two-layer WSSe stack with atomic planes Se, W, S, S, W, Se from bottom to top, in the intermediate stacking halfway between AbA BcB and AbA CaC, under a vertical pressure of 1 GPa, sites lettered from the bottom, anions in capitals
functional: DFT (LDA)
remark: not checked against measurements
GSFE (enthalpy) w.r.t. AbA BcB stacking: 26.57 meV per unit cell
vertical separation between the closest atomic planes of neighboring layers: 2.912 Å